r2SCAN run on stannite Cu₂SiTe₄Zn finished: lowest q = 0 optical phonon frequency ν_opt (minus sign if imaginary) = 57.02 1/cm
rVV10 run on CNH₆F [R3m, rhombohedral], (0001) plane strained biaxially by +1% finished: mean atomic volume = 8 Å³/atom
MS-PBEl run on CaMgN₂Rh₂ [P4/mmm, tetragonal] (remark: doubtful: the cell and its end members may not have kept one structure) finished: mixing enthalpy with respect to P4/mmm CaRhN and P4/mmm MgRhN = 96.60 meV per atom
SCAN run on Hg₂PbS₂Te₂Zn [Pmm2, orthorhombic] (remark: doubtful: it includes the strain energy of another functional's geometry) finished: heat of formation = -0.3 eV/atom
RPA@r2SCAN run on Rh₂Ta [Cmmm, orthorhombic] finished: heat of formation = -0.6 eV/atom
MS0 run on Al₂AuNb [P4/mmm, tetragonal], at the lattice parameters of NbRhAl₂ finished: average DOS within approximately ±0.2 eV of the Fermi level = 0.303 states/eV per atom, avg. Fermi velocity v_F = 6.471 10⁵ m/s
PBEsol run on HgMg₃S₂Te₂ [P3m1, trigonal] finished: heat of formation = -0.9 eV/atom
PBEsol run on Ni₂TeY₂ [P-6m2, hexagonal] finished: average DOS within approximately ±0.2 eV of the Fermi level = 1.194 states/eV per atom, shear modulus (VRH average) = 28.78 GPa, isotropic Young's modulus in the Voigt–Reuss–Hill (VRH) scheme = 77.66 GPa, elastic constant C11 = 121.0 GPa, elastic constant C12 = 68.45 GPa, elastic constant C13 = 64.25 GPa